* Fe4Zn (Fmmm, no. 69): r²SCAN saturation magnetisation μ_0M_s 2.03 T, spin polarization ratio at the Fermi level -42 %
* GaY3Zn3 (Imm2, no. 44): r²SCAN saturation magnetisation μ_0M_s 0.079 T, spin polarization ratio at the Fermi level 12 %
* LiNiSe3U (P21/m, no. 11): r²SCAN saturation magnetisation μ_0M_s 0.098 T, spin polarization ratio at the Fermi level 69 %
* K3Ba2PuO6 (C2/m): r²SCAN+U saturation magnetisation μ_0M_s 0.15 T
* NiRh4 (Immm, no. 71): r²SCAN saturation magnetisation μ_0M_s 0.34 T, spin polarization ratio at the Fermi level 0.0 %
* AcMn2O6 (P-31m, no. 162): r²SCAN+U saturation magnetisation μ_0M_s 0.51 T, spin polarization ratio at the Fermi level 100 %
* elpasolite Cs2EuF6Na: r²SCAN saturation magnetisation μ_0M_s 0.37 T
* Co6Y12Zn (Im-3, no. 204): r²SCAN saturation magnetisation μ_0M_s 0.025 T, spin polarization ratio at the Fermi level -20 %
* FeMoNi2 (I-4m2, no. 119): r²SCAN saturation magnetisation μ_0M_s 0.25 T, spin polarization ratio at the Fermi level -48 %
* Eu(NH3)(BH4)2 (Pnma): r²SCAN saturation magnetisation μ_0M_s 0.63 T
* Cu3Ni2 (R-3m, no. 166): r²SCAN saturation magnetisation μ_0M_s 0.15 T, spin polarization ratio at the Fermi level -30 %
* InMnPd6 (P4/mmm, no. 123): r²SCAN saturation magnetisation μ_0M_s 0.44 T, spin polarization ratio at the Fermi level -17 %